First-principles data

[r2SCAN] CsCl-type LiMg: average volume per atom = 20.2 Å^3/atom
[WC] (010)-oriented TiNbO4 surface (space group Cmmm), 6.8 Å film: mean density of states in a window of roughly ±0.2 eV centred on EF = 0.687 states/eV per atom
[r2SCAN] (11-20)-oriented Si5CGe4 surface (space group R3m), 3.8 Å film: electron affinity χ = 4.53 eV
[HSE06@PBE] Sn3Se4S2 (space group P-1), free-standing 2D crystal, 2 layers: valence band maximum below the vacuum level = 6.70 eV